Calculations on Bi2Ta3Te5 [I-43m] (temperature: 600, bands: hse06, carriers: holes, doping: 19) with AMSET without the carriers' screening of phonons (r2SCAN's bands fitted to HSE06's, with spin-orbit coupling) yield an AMSET-predicted Seebeck coefficient α at n_h = 10¹⁹ cm⁻³ and T = 600 K of 460 uV/K, a p-type PF_max (AMSET, 600 K) of 106.3 μW/(cm K²), a maximum p-type power factor along the best axis at 600 K from AMSET of 106.3 μW/(cm K²), a p-type power factor anisotropy at 600 K (AMSET, best-axis peak over worst-axis value at the same doping) of 1.0 and a p-type zT_max at 600 K for an assumed κ_lat of 2.62. With AMSET without the carriers' screening of phonons (r2SCAN's bands fitted to HSE06's, with spin-orbit coupling), we obtain for kesterite Cu2ZnSiTe4 (temperature: 600, bands: hse06, carriers: holes, doping: 19) an AMSET-predicted Seebeck coefficient α at n_h = 10¹⁹ cm⁻³ and T = 600 K of 362 uV/K, a p-type PF_max (AMSET, 600 K) of 30.9 μW/(cm K²), a maximum p-type power factor along the best axis at 600 K from AMSET of 31.2 μW/(cm K²), a p-type power factor anisotropy at 600 K (AMSET, best-axis peak over worst-axis value at the same doping) of 1.0 and a p-type zT_max at 600 K for an assumed κ_lat of 1.01. With AMSET without the carriers' screening of phonons (r2SCAN's bands fitted to HSE06's, with spin-orbit coupling), we obtain for cubic MgNb4Se8 [F-43m] (temperature: 600, bands: hse06, carriers: holes, doping: 19) an AMSET-predicted Seebeck coefficient α at n_h = 10¹⁹ cm⁻³ and T = 600 K of 574 uV/K, a p-type PF_max (AMSET, 600 K) of 6.9 μW/(cm K²), a maximum p-type power factor along the best axis at 600 K from AMSET of 6.9 μW/(cm K²), a p-type power factor anisotropy at 600 K (AMSET, best-axis peak over worst-axis value at the same doping) of 1.0 and a p-type zT_max at 600 K for an assumed κ_lat of 0.37. Calculations on trigonal copper antimony ditelluride [P3m1] with AMSET without the carriers' screening of phonons (r2SCAN's bands fitted to HSE06's, with spin-orbit coupling) yield an AMSET-predicted Seebeck coefficient α at n_h = 10¹⁹ cm⁻³ and T = 600 K of 347 uV/K and a polar optical phonon scattering rate of holes in the pure crystal at 600 K of 69.6 per ps. With AMSET without the carriers' screening of phonons (r2SCAN's bands fitted to HSE06's, with spin-orbit coupling), we obtain for monoclinic BaHgSnP2 [Cc] (temperature: 600, bands: hse06, carriers: holes, doping: 19) an AMSET-predicted Seebeck coefficient α at n_h = 10¹⁹ cm⁻³ and T = 600 K of 307 uV/K, a p-type PF_max (AMSET, 600 K) of 7.3 μW/(cm K²), a maximum p-type power factor along the best axis at 600 K from AMSET of 8.0 μW/(cm K²), a p-type power factor anisotropy at 600 K (AMSET, best-axis peak over worst-axis value at the same doping) of 1.4 and a p-type zT_max at 600 K for an assumed κ_lat of 0.32. With AMSET without the carriers' screening of phonons (r2SCAN's bands fitted to HSE06's, with spin-orbit coupling), we obtain for RaTaNbSe4 [Pbcm] (temperature: 600, bands: hse06, carriers: holes, doping: 19) an AMSET-predicted Seebeck coefficient α at n_h = 10¹⁹ cm⁻³ and T = 600 K of 378 uV/K, a p-type PF_max (AMSET, 600 K) of 14.5 μW/(cm K²), a maximum p-type power factor along the best axis at 600 K from AMSET of 20.0 μW/(cm K²), a p-type power factor anisotropy at 600 K (AMSET, best-axis peak over worst-axis value at the same doping) of 2.2 and a p-type zT_max at 600 K for an assumed κ_lat of 0.67. Calculations on tetragonal KPb4LaSe6 [I41/amd] (temperature: 600, bands: hse06, carriers: holes, doping: 19) with AMSET without the carriers' screening of phonons (r2SCAN's bands fitted to HSE06's, with spin-orbit coupling) yield an AMSET-predicted Seebeck coefficient α at n_h = 10¹⁹ cm⁻³ and T = 600 K of 332 uV/K, a p-type PF_max (AMSET, 600 K) of 9.2 μW/(cm K²), a maximum p-type power factor along the best axis at 600 K from AMSET of 13.7 μW/(cm K²), a p-type power factor anisotropy at 600 K (AMSET, best-axis peak over worst-axis value at the same doping) of 77.0 and a p-type zT_max at 600 K for an assumed κ_lat of 0.41. With AMSET without the carriers' screening of phonons (r2SCAN's bands fitted to HSE06's, with spin-orbit coupling), we obtain for orthorhombic TlIn3S3 [Pnnm] (temperature: 600, bands: hse06, carriers: holes, doping: 19) an AMSET-predicted Seebeck coefficient α at n_h = 10¹⁹ cm⁻³ and T = 600 K of 421 uV/K, a p-type PF_max (AMSET, 600 K) of 4.3 μW/(cm K²), a maximum p-type power factor along the best axis at 600 K from AMSET of 8.0 μW/(cm K²), a p-type power factor anisotropy at 600 K (AMSET, best-axis peak over worst-axis value at the same doping) of 4.3 and a p-type zT_max at 600 K for an assumed κ_lat of 0.22. With AMSET without the carriers' screening of phonons (r2SCAN's bands fitted to HSE06's, with spin-orbit coupling), we obtain for tetragonal Au4WO5 [I4] (temperature: 600, bands: hse06, carriers: holes, doping: 19) an AMSET-predicted Seebeck coefficient α at n_h = 10¹⁹ cm⁻³ and T = 600 K of 415 uV/K, a p-type PF_max (AMSET, 600 K) of 5.4 μW/(cm K²), a maximum p-type power factor along the best axis at 600 K from AMSET of 7.0 μW/(cm K²), a p-type power factor anisotropy at 600 K (AMSET, best-axis peak over worst-axis value at the same doping) of 1.6 and a p-type zT_max at 600 K for an assumed κ_lat of 0.28. Calculations on NaIn5Te8 [I-4m2] (temperature: 600, bands: hse06, carriers: holes, doping: 19) with AMSET without the carriers' screening of phonons (r2SCAN's bands fitted to HSE06's, with spin-orbit coupling) yield an AMSET-predicted Seebeck coefficient α at n_h = 10¹⁹ cm⁻³ and T = 600 K of 414 uV/K, a p-type PF_max (AMSET, 600 K) of 3.8 μW/(cm K²), a maximum p-type power factor along the best axis at 600 K from AMSET of 4.8 μW/(cm K²), a p-type power factor anisotropy at 600 K (AMSET, best-axis peak over worst-axis value at the same doping) of 2.9 and a p-type zT_max at 600 K for an assumed κ_lat of 0.20. Calculations on tetragonal ordered AgIn0.5Al0.5Te2 [I-4] (temperature: 600, bands: hse06, carriers: holes, doping: 19) with AMSET without the carriers' screening of phonons (r2SCAN's bands fitted to HSE06's, with spin-orbit coupling) yield an AMSET-predicted Seebeck coefficient α at n_h = 10¹⁹ cm⁻³ and T = 600 K of 382 uV/K, a p-type PF_max (AMSET, 600 K) of 14.8 μW/(cm K²), a maximum p-type power factor along the best axis at 600 K from AMSET of 14.9 μW/(cm K²), a p-type power factor anisotropy at 600 K (AMSET, best-axis peak over worst-axis value at the same doping) of 1.0 and a p-type zT_max at 600 K for an assumed κ_lat of 0.59. With AMSET without the carriers' screening of phonons (r2SCAN's bands fitted to HSE06's, with spin-orbit coupling), we obtain for cubic copper tantalum telluride [P-43m] (temperature: 600, bands: hse06, carriers: holes, doping: 19) an AMSET-predicted Seebeck coefficient α at n_h = 10¹⁹ cm⁻³ and T = 600 K of 366 uV/K.